Calculated properties

When ScPb2NbO6 (Amm2) is calculated with BLYP, the mh* (harmonic average over directions) is 0.636 m_0.